AlB2-type YB2 (P6/mmm), +2% biaxial strain in the (0001) plane
functional: LDA
lowest optical phonon at the zone centre (negative if imaginary): 359.2 cm⁻¹

Ca4SbNbS8 (C2/m)
functional: PBE
remark: doubtful: the average over energy may be far from the value at the Fermi level itself, and can even change the other way
density of states within about 0.4 eV of the Fermi level: 0.205 states/eV per atom

TiVFe2 (P4/mmm, no. 123), +2.4% strain applied along the [001] axis
functional: PBEsol
volume: 12 Å³ per atom

Ga6SbBi5 (Cm, no. 8), -4.5% [010] uniaxial strain, lateral dimensions fixed
functional: BLYP
remark: doubtful
energy relative to the unstrained cell: 13.50 meV/atom

Sr2MnCoO6 (P4/mmm), -1.5% biaxial strain in the (110) plane, other dimensions held
functional: PBE
density of states within about 0.2 eV of the Fermi level: 0.569 states/eV per atom
spin polarisation near the Fermi level: 7.95 %
largest spin moment on one atom: 2.278 μB
energy relative to the unstrained cell: 5.930 meV/atom
mean in-plane stress, positive in tension: -5.867 GPa

ZrSi5C3Ge3 (P3m1, no. 156)
functional: PBEsol
density of states within about 0.4 eV of the Fermi level: 0.305 states/eV per atom

Sn3S2Se (Immm), on the lattice of Pb3S2Se
functional: PBEsol
remark: without LO-TO splitting
highest zone-center phonon frequency: 172 cm⁻¹

TiSiC2 (P3m1, no. 156), in the ZrSiC2 lattice
functional: HSE06
calculated smallest direct gap: 2.195 eV

CoTe2 (P-3m1, no. 164)
functional: rev-vdW-DF2
remark: without LO-TO splitting
highest zone-center phonon frequency: 216 cm⁻¹

Hf2ZrS6 (C2/m, no. 12)
functional: PBE+D3(BJ)
volume: 22 Å³ per atom

Ga4N3P (P3m1, no. 156), -1.5% biaxial strain parallel to (10-10)
functional: GFN1-xTB (tight binding)
volume: 15 Å³ per atom

As2O3, freestanding sheet
functional: MACE-MPA-0+D3(BJ) (machine-learned potential)
formation energy: -1.3 eV per atom